Calculated properties

At the PBE+D3(BJ) level, delta-gallium selenide (+4.5% biaxial strain in the (0001) plane) shows a strain perpendicular to the (0001) plane of -3.140 %.
At the PBE+D3(BJ) level, BiTaSe4 [P-6m2, no. 187] (-1.5% biaxial strain in the (0001) plane) shows a strain perpendicular to the (0001) plane of 0.909 %.
According to PBE, Ge7Sn [P3m1, no. 156] (+3% biaxial strain in the (0001) plane) has a strain perpendicular to the (0001) plane of -0.974 %.
At the PBE level, wurtzite cadmium telluride (-1% biaxial strain in the (0001) plane) shows a strain perpendicular to the (0001) plane of 0.737 %.
According to PBEsol, TiCo6Ge6 [P6/mmm] (-3% biaxial strain in the (0001) plane) has a strain perpendicular to the (0001) plane of 1.745 %.
At the PBEsol level, Ag2AuSn [P3m1, no. 156] (+0.5% biaxial strain in the (0001) plane) shows a strain perpendicular to the (0001) plane of -0.682 %.
According to rev-vdW-DF2, NbMoSe4 [P-6m2, no. 187] (-1.5% biaxial strain in the (0001) plane) has a strain perpendicular to the (0001) plane of 0.684 %.
At the PBE level, NiCu4Al2 [R3m] (+1.5% biaxial strain in the (0001) plane) shows a strain perpendicular to the (0001) plane of -0.992 %.
According to PBEsol, MgZn4O5 [R3m, no. 160] (+0.5% biaxial strain in the (0001) plane) has a strain perpendicular to the (0001) plane of -0.412 %.
According to PBE, InAlO3 [R3c, no. 161] (+4.5% biaxial strain in the (0001) plane) has a strain perpendicular to the (0001) plane of -2.772 %.
At the PBEsol level, Si5CGe4 [R3m, no. 160] (+3% biaxial strain in the (0001) plane) shows a strain perpendicular to the (0001) plane of -1.136 %.
According to PBE, Nd2O2Se [P-3m1] (-1% biaxial strain in the (0001) plane) has a strain perpendicular to the (0001) plane of 0.746 %.
At the r2SCAN level, Cu2Ti3TeP6O24 [R3] (-1.5% biaxial strain in the (0001) plane) shows a strain perpendicular to the (0001) plane of 1.552 %.
At the PBE+D3(BJ) level, ZrPCl [P3m1, no. 156] (-2.4% biaxial strain in the (0001) plane) shows a strain perpendicular to the (0001) plane of 1.007 %.
At the PBE level, HfZrC2 [R-3m, no. 166] (+2% biaxial strain in the (0001) plane) shows a strain perpendicular to the (0001) plane of -1.071 %.
According to LDA, MoCu5 [R-3c, no. 167] (+1.5% biaxial strain in the (0001) plane) has a strain perpendicular to the (0001) plane of -1.354 %.